Calculated properties

According to PBEsol, (Y, V) co-doped monoclinic HfO₂ (P21/c) with 6.25% Y and 6.25% V on the cation sites (stress-free, Hf₂₈Y₂V₂O₆₄ SQS supercell, one configuration) (remark: not checked against measurements) has an average high-frequency dielectric constant ε_∞ of 5.22.

According to HSE06, monoclinic (P21/c) ZrO2 with Y on 6.25% of the cation sites and Cl on 3.12% of the anion sites (stress-free, one quasi-random Zr30Y2O62Cl2 cell) (remark: not checked against measurements) has an average high-frequency dielectric constant ε_∞ of 4.53.

At the PBEsol level, polar orthorhombic (Pca21) ZrO2 with La on 3.12% of the cation sites and H on 1.56% of the anion sites (stress-free, one quasi-random Zr31LaO63H cell) (remark: not checked against measurements) shows an average high-frequency dielectric constant ε_∞ of 5.51.

According to r2SCAN, polar o-phase Hf₀.₅Zr₀.₅O₂ (Pca21, No. 29) with Se at an anion-site fraction of 6.25% (stress-free, Hf₁₆Zr₁₆O₆₀Se₄ SQS supercell, one configuration) (remark: not checked against measurements) has an average high-frequency dielectric constant ε_∞ of 5.49.

At the LDA level, the polar Pca2₁ phase of Hf₀.₅Zr₀.₅O₂ with 6.25 cat.% Y and Cl on 3.12% of anion sites (stress-free, Hf₁₅Zr₁₅Y₂O₆₂Cl₂ SQS supercell, one configuration) (remark: not checked against measurements) shows an average high-frequency dielectric constant ε_∞ of 5.34.

At the r2SCAN level, Ho-doped tetragonal (P42/nmc) HfO₂ with Ho on 12.5% of cation sites and compensating vacancies on 3.12% of O sites (stress-free, Hf₂₈Ho₄O₆₂ SQS supercell, one configuration) (remark: not checked against measurements; the tetragonal cell is distorted, and is tetragonal only on average; the cell is held, and may deform if free) shows an average high-frequency dielectric constant ε_∞ of 4.63.

At the r2SCAN level, (Al, P) co-doped monoclinic Hf₀.₅Zr₀.₅O₂ (P21/c) with 6.25% Al and 6.25% P on the cation sites (stress-free, Hf₁₄Zr₁₄Al₂P₂O₆₄ SQS supercell, one configuration) (remark: not checked against measurements; a more distorted form of the stress-free monoclinic phase is lower) shows an average high-frequency dielectric constant ε_∞ of 4.46.

According to r²SCAN+rVV10, polar o-Hf₀.₂₅Zr₀.₇₅O₂ with 6.25% of the cations replaced by Y and 1.56% of the O sites left vacant as compensation (stress-free, Zr₂₃Hf₇Y₂O₆₃ SQS supercell, one configuration) (remark: not checked against measurements) has an average high-frequency dielectric constant ε_∞ of 4.90.

According to LDA, Nd-doped tetragonal (P42/nmc) ZrO₂ with Nd on 6.25% of cation sites and compensating vacancies on 1.56% of O sites (on a (111) polar-phase template at -2% epitaxial strain, in its own energetically favored orientation, one Zr₃₀Nd₂O₆₃ quasirandom configuration) (remark: not checked against measurements) has an average high-frequency dielectric constant ε_∞ of 5.53.

According to LDA, Eu-doped tetragonal (P42/nmc) ZrO₂ with Eu on 12.5% of cation sites and compensating vacancies on 3.12% of O sites (stress-free, Zr₂₈Eu₄O₆₂ SQS supercell, one configuration) (remark: not checked against measurements; the cell is held, and may deform if free) has an average high-frequency dielectric constant ε_∞ of 5.43.

According to r²SCAN+rVV10, monoclinic (P21/c) HfO2 with Al on 6.25% of the cation sites and W on 3.12% of the cation sites (stress-free, one quasi-random Hf29Al2WO64 cell) (remark: not checked against measurements) has an average high-frequency dielectric constant ε_∞ of 4.59.